Simulation summary

| crystal | symmetry | functional | E_f [eV/atom] |
|---|---|---|---|
| tungsten niobium vanadium carbide WNbV2C3 | No. 160 | hybrid DFT (HSE06) | -0.43 |